When diniobium pentoxide (space group C2/m) (shear strain of +3% between the [001] and [010] directions) is calculated with r²SCAN, the total energy per atom referenced to zero strain is 0.957 meV per atom and the stress in shear is 0.595 GPa.